When N on O's site near the interface of Al2O3 on GaN(0001) (0.8 Å into the amorphous Al2O3 from interface 1, the Ga face, (0001), of GaN against Al2O3, at a site bonded to 2 Al + 1 Ga) is calculated with DFT-r2SCAN (remark: one site in one model; the same calculation in HSE06 missed its lab check), the transition level above valence band of GaN (+1/0) is 0.23 eV and the transition level above valence band of GaN (0/-1) is 0.78 eV.

We ran HISS on an N vacancy near the interface of SiO2 on polar GaN surfaces (interface 1 (SiO2 on Ga-polar GaN(0001)), 1.3 Å into the GaN) (remark: one site in one model; a metastable level in HSE06; the defect moves or rebonds away from this site; includes a wider rearrangement of the stack; a lower state of another sort isn't counted; its rebonding leaves an atom further out short of a bond; the same calculation in HSE06 missed its lab check) and found that its transition level above valence band of GaN (+3/+2) is 2.43 eV.

We ran TASK on an N vacancy plus H close to the interface between Si3N4 and a polar face of GaN (a-Si3N4/GaN(0001) Ga-face, interface 1, 1.2 Å into the a-Si3N4) (remark: one site in one model; the passivant doesn't stay bonded at the defect; the same calculation in HSE06 missed its lab check) and found that its transition level above valence band of GaN (+2/0) is 1.51 eV.

We ran HISS on V_N near the HfO2/GaN(0001) interface (interface 1: Ga-polar GaN(0001) against HfO2, site 1.5 Å into GaN with 4 Ga neighbours) (remark: one site in one model; a metastable level in HSE06; the same calculation in HSE06 missed its lab check) and found that its transition level above valence band of GaN (0/-1) is 3.17 eV.